Computed values

Crystal & Symmetry & Theory & Remark & Result \\
\hline
monoclinic CuAsOSe & #4 & r2SCAN meta-GGA & - & single-crystal elastic constant C44 14.5 GPa; single-crystal elastic constant C55 25.0 GPa; single-crystal elastic constant C66 13.8 GPa; single-crystal elastic constant C15 2.0 GPa; single-crystal elastic constant C25 -0.3 GPa; single-crystal elastic constant C35 15.1 GPa \\
Y6AgS5 & C2/m & r2SCAN meta-GGA & - & single-crystal elastic constant C11 148 GPa; single-crystal elastic constant C12 48.6 GPa; single-crystal elastic constant C13 66.7 GPa; single-crystal elastic constant C22 149 GPa; single-crystal elastic constant C23 67.0 GPa; single-crystal elastic constant C33 131 GPa \\
trigonal TiPd$_2$Zn$_2$In & #164 & r2SCAN meta-GGA & - & single-crystal elastic constant C11 212 GPa; single-crystal elastic constant C12 117 GPa; single-crystal elastic constant C13 75.7 GPa; single-crystal elastic constant C33 143 GPa; single-crystal elastic constant C44 24.9 GPa; single-crystal elastic constant C14 34.2 GPa \\
monoclinic Ba$_3$Mn$_2$V$_4$O$_{14}$F$_2$ & #12 & r²SCAN+U & - & single-crystal elastic constant C46 -5.0 GPa \\
rhombohedral GdNiAl$_4$Ge$_2$ & #166 & r2SCAN meta-GGA & - & single-crystal elastic constant C11 190 GPa; single-crystal elastic constant C12 52.5 GPa; single-crystal elastic constant C13 46.4 GPa; single-crystal elastic constant C33 173 GPa; single-crystal elastic constant C44 61.5 GPa; single-crystal elastic constant C14 13.0 GPa \\
orthorhombic Mg$_8$Ag$_2$Sn & #44 & r2SCAN meta-GGA & - & single-crystal elastic constant C44 19.5 GPa; single-crystal elastic constant C55 24.5 GPa; single-crystal elastic constant C66 18.9 GPa \\
orthorhombic Mg$_2$Zr$_3$NiIr$_2$Al & #38 & r2SCAN meta-GGA & - & single-crystal elastic constant C11 144 GPa; single-crystal elastic constant C12 117 GPa; single-crystal elastic constant C13 123 GPa; single-crystal elastic constant C22 202 GPa; single-crystal elastic constant C23 88.0 GPa; single-crystal elastic constant C33 174 GPa \\
monoclinic CsRbSe$_5$ & #8 & r²SCAN+rVV10 & - & single-crystal elastic constant C44 8.4 GPa; single-crystal elastic constant C55 14.4 GPa; single-crystal elastic constant C66 14.7 GPa; single-crystal elastic constant C15 -7.3 GPa; single-crystal elastic constant C25 -4.5 GPa; single-crystal elastic constant C35 -2.6 GPa \\
monoclinic Ca$_3$Cu$_2$Si$_4$O$_{14}$ & #15 & r2SCAN meta-GGA & elastically unstable & single-crystal elastic constant C11 80.3 GPa; single-crystal elastic constant C12 70.6 GPa; single-crystal elastic constant C13 43.1 GPa; single-crystal elastic constant C22 175 GPa; single-crystal elastic constant C23 69.1 GPa; single-crystal elastic constant C33 146 GPa \\
hashemite (BaCrO$_4$) & - & r2SCAN meta-GGA & - & single-crystal elastic constant C11 91.8 GPa; single-crystal elastic constant C12 47.9 GPa; single-crystal elastic constant C13 39.4 GPa; single-crystal elastic constant C22 73.6 GPa; single-crystal elastic constant C23 26.5 GPa; single-crystal elastic constant C33 107 GPa \\
monoclinic La$_4$Mg$_3$Co$_2$ & #10 & r2SCAN meta-GGA & - & single-crystal elastic constant C44 28.1 GPa; single-crystal elastic constant C55 22.7 GPa; single-crystal elastic constant C66 22.5 GPa; single-crystal elastic constant C15 4.0 GPa; single-crystal elastic constant C25 0.7 GPa; single-crystal elastic constant C35 -2.3 GPa \\
rhombohedral InSnSbSe & #160 & r²SCAN+rVV10 & - & single-crystal elastic constant C11 75.0 GPa; single-crystal elastic constant C12 49.9 GPa; single-crystal elastic constant C13 12.1 GPa; single-crystal elastic constant C33 42.0 GPa; single-crystal elastic constant C44 22.5 GPa; single-crystal elastic constant C14 -11.5 GPa \\
Sr3Ga4Ge4 & C2/m & r2SCAN meta-GGA & - & single-crystal elastic constant C44 23.5 GPa; single-crystal elastic constant C55 31.7 GPa; single-crystal elastic constant C66 43.6 GPa; single-crystal elastic constant C15 5.8 GPa; single-crystal elastic constant C25 -6.3 GPa; single-crystal elastic constant C35 3.2 GPa \\
LaFeNiSi2 & I-4m2 & r2SCAN meta-GGA & - & single-crystal elastic constant C11 212 GPa; single-crystal elastic constant C12 63.1 GPa; single-crystal elastic constant C13 76.9 GPa; single-crystal elastic constant C33 150 GPa; single-crystal elastic constant C44 87.0 GPa; single-crystal elastic constant C66 61.2 GPa \\
orthorhombic Y$_6$ZnAl$_5$ & #65 & r2SCAN meta-GGA & - & single-crystal elastic constant C44 70.7 GPa; single-crystal elastic constant C55 71.2 GPa; single-crystal elastic constant C66 15.5 GPa \\
tetragonal NiPd$_3$S$_4$ & #84 & r2SCAN meta-GGA & - & single-crystal elastic constant C11 184 GPa; single-crystal elastic constant C12 95.3 GPa; single-crystal elastic constant C13 89.9 GPa; single-crystal elastic constant C33 212 GPa; single-crystal elastic constant C44 25.4 GPa; single-crystal elastic constant C66 47.7 GPa \\